cubic NdPt$_2$(100)/tetragonal germanium dioxide (100) was studied in r²SCAN+rVV10 with HSE06 band edges (remark: this method failed a lab check: a barrier's change between two metals on one substrate; 4f levels left out), where its E$_c$ − E$_F$ at the interface equals 0.69 eV and its E$_F$ − E$_v$ at the interface equals 3.06 eV.